Simulation summary

Within r2SCAN on HSE06 geometries, Si on Al's site next to a vacancy of Al in wurtzite AlN (P63mc) (charge +1, spin 3/2, about C1 symmetry, nucleus: N with 3 Al at 1.87 to 1.89 Å, 3.52 Å from the atom with the most spin, mean of 2 alike) (remark: the ground state is unsure; in a test radical the isotropic part was over 25% off the all-electron value) is found to have an isotropic ¹⁴N hyperfine coupling a of 16.4 MHz and an axial ¹⁴N hyperfine coupling b (A∥ = a + 2b) of 12.1 MHz.